Simulation summary

Within r²SCAN, TbAlTeO6 (P312) is found to have a per-atom electron population of the occupied Te(5p) states of 1.3, a VBM-referenced center of mass of the occupied Te 5p partial DOS of -4.96 eV, a per-atom electron population of the occupied O(2p) states of 5.0 and a VBM-referenced center of mass of the occupied O 2p partial DOS of -2.08 eV.
Th3P4-type Nd₃Te₄ was studied in r2SCAN+rVV10, where its per-atom electron population of the occupied Nd(5d) states equals 2.1, its per-atom electron population of the occupied Te(5s) states equals 1.7, its E_F-referenced center of mass of the occupied Te 5s partial DOS equals -12.40 eV, its per-atom electron population of the occupied Te(5p) states equals 4.5 and its E_F-referenced center of mass of the occupied Te 5p partial DOS equals -4.04 eV.
Within r²SCAN, KCdZnF6 (P312) is found to have a per-atom electron population of the occupied F(2p) states of 5.7 and an E_F-referenced center of mass of the occupied F 2p partial DOS of -1.96 eV.
Within r²SCAN, InLa₄Y (No. 11) is found to have a per-atom electron population of the occupied La(5d) states of 2.3, an E_F-referenced center of mass of the occupied La 5d partial DOS of -1.05 eV, a per-atom electron population of the occupied La(4f) states of 0.1, an E_F-referenced center of mass of the occupied La 4f partial DOS of -0.67 eV, a per-atom electron population of the occupied Y(4d) states of 1.8 and an E_F-referenced center of mass of the occupied Y 4d partial DOS of -0.99 eV.
Ba₄FeIr₂O₁₀ (No. 36) was studied in r2SCAN+U, where its per-atom electron population of the occupied Ba(5p) states equals 5.9, its E_F-referenced center of mass of the occupied Ba 5p partial DOS equals -11.86 eV, its per-atom electron population of the occupied Fe(3d) states equals 5.7, its E_F-referenced center of mass of the occupied Fe 3d partial DOS equals -5.82 eV, its per-atom electron population of the occupied Ir(5d) states equals 6.5 and its E_F-referenced center of mass of the occupied Ir 5d partial DOS equals -4.22 eV.
HfNpSe₄ (No. 74) was studied in r2SCAN+rVV10, where its per-atom electron population of the occupied Np(6d) states equals 2.3, its per-atom electron population of the occupied Np(5f) states equals 4.0, its VBM-referenced center of mass of the occupied Np 5f partial DOS equals -0.66 eV, its per-atom electron population of the occupied Hf(5d) states equals 2.6, its per-atom electron population of the occupied Se(4p) states equals 4.4 and its VBM-referenced center of mass of the occupied Se 4p partial DOS equals -1.97 eV.
Within r²SCAN, KTi5Se8 (C2/m) is found to have a per-atom electron population of the occupied K(3p) states of 6.0, an E_F-referenced center of mass of the occupied K 3p partial DOS of -15.15 eV, a per-atom electron population of the occupied Ti(3d) states of 2.8, an E_F-referenced center of mass of the occupied Ti 3d partial DOS of -2.58 eV, a per-atom electron population of the occupied Se(4p) states of 4.7 and an E_F-referenced center of mass of the occupied Se 4p partial DOS of -3.67 eV.
Within r²SCAN, InLa₃Rh (No. 12) is found to have a per-atom electron population of the occupied In(5s) states of 1.2, an E_F-referenced center of mass of the occupied In 5s partial DOS of -5.32 eV, a per-atom electron population of the occupied In(5p) states of 2.1 and an E_F-referenced center of mass of the occupied In 5p partial DOS of -1.31 eV.
Within r²SCAN, Eu₂Pb (No. 62) is found to have a per-atom electron population of the occupied Eu(5d) states of 1.4, an E_F-referenced center of mass of the occupied Eu 5d partial DOS of -2.00 eV, a per-atom electron population of the occupied Eu(4f) states of 6.9, an E_F-referenced center of mass of the occupied Eu 4f partial DOS of -0.40 eV, a per-atom electron population of the occupied Pb(6s) states of 1.4 and an E_F-referenced center of mass of the occupied Pb 6s partial DOS of -8.42 eV.
Within r²SCAN, Pd₄Ti (No. 87) is found to have a per-atom electron population of the occupied Ti(3d) states of 2.6, an E_F-referenced center of mass of the occupied Ti 3d partial DOS of -2.42 eV, a per-atom electron population of the occupied Pd(4d) states of 9.3 and an E_F-referenced center of mass of the occupied Pd 4d partial DOS of -3.08 eV.
CoZnSb (Pnma) was studied in r²SCAN, where its per-atom electron population of the occupied Co(3d) states equals 8.1, its E_F-referenced center of mass of the occupied Co 3d partial DOS equals -1.75 eV, its per-atom electron population of the occupied Zn(3d) states equals 10, its E_F-referenced center of mass of the occupied Zn 3d partial DOS equals -7.64 eV, its per-atom electron population of the occupied Sb(5s) states equals 1.7 and its E_F-referenced center of mass of the occupied Sb 5s partial DOS equals -10.16 eV.
Ra3Ti2O7 (I4/mmm) was studied in r²SCAN, where its per-atom electron population of the occupied Ti(3d) states equals 2.0, its VBM-referenced center of mass of the occupied Ti 3d partial DOS equals -2.67 eV, its per-atom electron population of the occupied O(2p) states equals 5.1 and its VBM-referenced center of mass of the occupied O 2p partial DOS equals -1.75 eV.
Within r2SCAN+rVV10, C₆H₄Cl₂N₂O (No. 15) is found to have a per-atom electron population of the occupied C(2p) states of 2.4, a VBM-referenced center of mass of the occupied C 2p partial DOS of -5.68 eV, a per-atom electron population of the occupied H(1s) states of 0.6, a VBM-referenced center of mass of the occupied H 1s partial DOS of -6.68 eV, a per-atom electron population of the occupied O(2p) states of 4.6 and a VBM-referenced center of mass of the occupied O 2p partial DOS of -3.48 eV.
BaGa4Sn12 (Im-3) was studied in r²SCAN, where its per-atom electron population of the occupied Ba(5p) states equals 6.0, its E_F-referenced center of mass of the occupied Ba 5p partial DOS equals -14.34 eV, its per-atom electron population of the occupied Ga(4s) states equals 1.2, its E_F-referenced center of mass of the occupied Ga 4s partial DOS equals -6.67 eV, its per-atom electron population of the occupied Ga(4p) states equals 2.3 and its E_F-referenced center of mass of the occupied Ga 4p partial DOS equals -3.80 eV.
Ag₂In₉Y₃ (No. 71) was studied in r²SCAN, where its per-atom electron population of the occupied In(5p) states equals 2.2 and its E_F-referenced center of mass of the occupied In 5p partial DOS equals -3.32 eV.
AlAsO4 (I-4) was studied in r²SCAN, where its per-atom electron population of the occupied O(2p) states equals 5.1 and its VBM-referenced center of mass of the occupied O 2p partial DOS equals -1.77 eV.